amorphous InGaZnO4 of low density (4.75 g/cm³), In atom (bonded to 5 O; 3.60 Å from the defect) at an O vacancy (charge 0; the missing O was bonded to 2 Ga and 1 Zn; nearest metals Ga at 2.1 Å, Ga at 2.4 Å, Zn at 2.6 Å, In at 3.6 Å and In at 3.6 Å)
functional: LAK on r2SCAN geometries
remark: such values missed their lab check, which had only other elements; a learned potential made the glass
quadrupole coupling C_Q of ¹¹⁵In: 280 MHz